Calculated properties

When a neutral Mo antisite on the Se site (next to 3 Mo) in WMo2S4Se2 in P3m1 (36-atom cell, chemical potentials of the pure elements) is calculated with rev-vdW-DF2, the E_f is 4.62 eV. We ran DFT (PBEsol) on a neutral missing Si atom (site 3 of 3) in SnSi5Ge6 in Pmm2 (24-atom cell, chemical potentials of the pure elements) and found that its E_f is 2.49 eV. When a neutral missing Hf atom in HfZrCN in R3m (28-atom cell, chemical potentials of the pure elements) is calculated with PW91 (remark: doubtful: it includes the strain energy of another functional's geometry), the E_f is 5.29 eV. When a neutral Al antisite on the P site (4-fold site) in AlB4N3P2 in Cm (30-atom cell, chemical potentials of the pure elements) is calculated with PET-OMat-S (machine-learned potential), the E_f is 1.57 eV. When a neutral In interstitial in In2GaAl2P5 in Cm (30-atom cell, from the pure elements) is calculated with PBE+D3 (remark: doubtful: it includes the strain energy of another functional's geometry), the E_f is 3.78 eV. We ran PBE+D3(BJ) on a neutral missing O atom (next to 3 Al) in Al4SiO8 in C2/m (26-atom cell, chemical potentials of the pure elements) (remark: doubtful: it includes the strain energy of another functional's geometry) and found that its E_f is 6.18 eV. We ran DFT (PBEsol) on a neutral Na antisite on the W site in spinel sodium tungstate (56-atom cell, chemical potentials of the pure elements) and found that its E_f is 15.85 eV. When the neutral Cu interstitial in yttrium niobate in P21 (24-atom cell, chemical potentials of the pure elements) is calculated with DFT (PBEsol) (remark: doubtful: it includes the strain energy of another functional's geometry), the E_f is 2.89 eV. When a neutral Ge vacancy (site 3 of 6) in Ge3Si in P3m1 (32-atom cell, Si-rich) is calculated with MACE-MPA-0 (machine-learned potential), the E_f is 1.88 eV. When a neutral Mo vacancy (next to 1 Ge and 9 Si) in Mo3GeSi5 in Fmm2 (27-atom cell, from the pure elements) is calculated with DFT (r2SCAN), the E_f is 4.00 eV. When a neutral missing Ga atom (site 3 of 4) in InGa4P4Sb in Cm (30-atom cell, chemical potentials of the pure elements) is calculated with PET-OMat-S (machine-learned potential), the E_f is 3.87 eV. When a neutral missing Zr atom in HfZrN2 in P-6m2 (36-atom cell, chemical potentials of the pure elements) is calculated with PET-OMAD-S (machine-learned potential), the E_f is 4.64 eV. We ran r²SCAN+SOC on a neutral Ta vacancy in HfTa2Mo2C5 in C2/m (30-atom cell, from the pure elements) (remark: doubtful: it includes the strain energy of another functional's geometry) and found that its E_f is 4.64 eV. We ran SevenNet-l3i5 (machine-learned potential) on a neutral In vacancy (site 2 of 6) in In6P5Sb in P1 (36-atom cell, from the pure elements) and found that its E_f is 1.51 eV. When a neutral missing Ga atom in CuAu-type InGaAs2 (32-atom cell, chemical potentials of the pure elements) is calculated with DFT (PBEsol), the E_f is 3.26 eV. We ran PET-OMat-S (machine-learned potential) on neutral interstitial Th in L12 ThRh3 (32-atom cell, Th-rich growth conditions) and found that its E_f is 0.07 eV. We ran DFT (PBEsol) on a neutral Fe vacancy in spinel FeCr2S4 in Fd-3m (28-atom cell, from the pure elements) and found that its E_f is 0.64 eV. When a neutral missing O atom (site 2 of 4) in HAl5O8 in P63mc (28-atom cell, chemical potentials of the pure elements) is calculated with MACE-MPA-0+D3(BJ) (machine-learned potential), the E_f is 8.02 eV. When a neutral Si vacancy (next to 1 Ge and 3 Si) in Si4Ge3Sn in P3m1 (32-atom cell, from the pure elements) is calculated with DFT (PBEsol), the E_f is 0.62 eV. We ran PBE+D3(BJ) on a neutral missing Se atom (site 1 of 3) in TaMoSSe3 in P3m1 (24-atom cell, chemical potentials of the pure elements) and found that its E_f is 3.31 eV. When a neutral missing Al atom (next to 2 As and 2 P) in GaAl3P3As in Cm (32-atom supercell, -1% in-plane biaxial strain, (001)-oriented in the ordered crystal's frame, pure-element reservoirs) is calculated with PW91 (remark: doubtful: it includes the strain energy of another functional's geometry), the E_f is 4.06 eV. We ran DFT (PBEsol) on a neutral missing Sn atom in SnSi2Ge3 in P3m1 (24-atom cell, chemical potentials of the pure elements) (remark: doubtful: it includes the strain energy of another functional's geometry) and found that its E_f is 2.20 eV. When a neutral Nb-on-Ti antisite in TiNb2TaC4 in P2/m (32-atom cell, from the pure elements) is calculated with DFT (r2SCAN), the E_f is 0.88 eV. We ran DFT (PBE) on a neutral missing Li atom in ferroelectric lithium tantalate in R3c (40-atom cell, chemical potentials of the pure elements) and found that its E_f is 4.94 eV. We ran AM05 on a neutral missing Al atom (next to 3 Ag and 9 Al) in AgAl6 in C2/m (28-atom cell, Al-rich growth conditions) (remark: doubtful: it includes the strain energy of another functional's geometry) and found that its E_f is 0.83 eV. We ran DFT (PBE) on a neutral Si vacancy in Mg2GeSiN4 in I-4 (40-atom cell, from the pure elements) (remark: doubtful: it includes the strain energy of another functional's geometry) and found that its E_f is 11.32 eV. We ran DFT (LDA) on the neutral H interstitial in Si4CGe3 in Amm2 (32-atom cell, chemical potentials of the pure elements) (remark: doubtful: it includes the strain energy of another functional's geometry) and found that its E_f is -1.50 eV. When a neutral Ru vacancy (site 2 of 2) in NbRu3O8 in Cmmm (24-atom cell, from the pure elements) is calculated with DFT (PBE), the E_f is 2.41 eV. When a neutral Pd antisite on the As site in Pd5InAs in P4/mmm (28-atom cell, chemical potentials of the pure elements) is calculated with DFT (PBEsol), the E_f is 3.49 eV. We ran DFT (PBE) on a neutral missing O atom (6-fold site) in Sr2TiNbO6 in I4/m (30-atom cell, chemical potentials of the pure elements) and found that its E_f is 6.08 eV. We ran PET-OMat-S+D3(BJ) (machine-learned potential) on a neutral Sn vacancy (site 1 of 2) in Sn4Ge2HfSiO16 in Fmmm (24-atom cell, from the pure elements) and found that its E_f is 11.14 eV. We ran DFT (PBE) on a neutral Nb vacancy in a sheet of NbS2 (36-atom cell, S-rich) and found that its E_f is 2.85 eV.